DFT results

## W3Mn [Cmmm]
hybrid DFT (HSE06) results
remark: doubtful
frequency of the lowest Γ-point optical mode (negative values denote imaginary frequencies): 79.46 cm⁻¹